DFT results

Calculations on randomly placed Si atoms on Al sites in RuAl (Pm-3m) (6.1 per 100 lattice sites, or 12% of the Al sites) with PBEsol yield a typical Si–Si nearest-neighbor distance of 3.79 Å, a typical nearest-neighbor distance from Si to Al of 2.96 Å, a typical nearest-neighbor distance from Si to Ru of 2.50 Å, a typical Al–Al nearest-neighbor distance of 2.94 Å, a typical nearest-neighbor distance from Al to Ru of 2.56 Å and a typical Ru–Ru nearest-neighbor distance of 2.91 Å.